First-principles data

compound  symmetry  method  result
In4Rh4La3  Immm  r2SCAN  unscreened plasma energy of free electrons 3.32 eV; least unscreened plasma energy over polarisations 2.65 eV; lowest plasmon 11.63 eV; plasmonic quality −ε1/ε2 at 633 nm 0.05; sunlight absorbed by an opaque piece 41 %; daylight through a 10 nm film 22 %
MgY4Te5  I4/m  r²SCAN+rVV10  unscreened plasma energy of free electrons 3.58 eV; least unscreened plasma energy over polarisations 3.01 eV; lowest plasmon 2.07 eV; width of clear window above plasmon 0.00 eV; plasmonic quality −ε1/ε2 at 633 nm 0.31; sunlight absorbed by an opaque piece 51 %
Ba2Pt4SnAs3  P-4m2  r2SCAN  unscreened plasma energy of free electrons 3.93 eV; least unscreened plasma energy over polarisations 2.48 eV; lowest plasmon 12.62 eV; plasmonic quality −ε1/ε2 at 633 nm 0.20; sunlight absorbed by an opaque piece 45 %; daylight through a 10 nm film 38 %
Ga5Au3Ca2  Ibam  r2SCAN  unscreened plasma energy of free electrons 4.62 eV; least unscreened plasma energy over polarisations 4.43 eV; lowest plasmon 12.83 eV; plasmonic quality −ε1/ε2 at 633 nm 0.53; sunlight absorbed by an opaque piece 31 %; daylight through a 10 nm film 29 %